Compound & Space group & System & Functional & Result & observed \\
\hline
KTlTa$_2$O$_6$ (potassium thallium tantalum oxide) & #225 & - & r²SCAN & bulk modulus 209 GPa & - \\
Y$_2$Ir$_3$Si (yttrium iridium silicide) & #166 & - & r²SCAN+rVV10 & magnetic moment 0.00 μB per atom & - \\
W$_2$O$_5$ (tungsten oxide) & #32 & - & r²SCAN+U & formation energy -2.08 eV per atom & W2O5 (phase not stated): formation enthalpy = -1410 kJ/mol, or -2.09 eV/atom (298 K) \\
CaPbSe$_2$ (calcium lead selenide) & #141 & carriers: both & HSE06 & electron mass in HSE06, in the lightest direction 0.15 mₑ; electron mass in HSE06, in the heaviest direction 16.51 mₑ; density-of-states mass of the electrons in HSE06 1.21 mₑ; assured density-of-states mass of the electrons in HSE06 1.21 mₑ; complexity factor of the electrons in HSE06 12.0; assured complexity factor of the electrons in HSE06 12.0 & - \\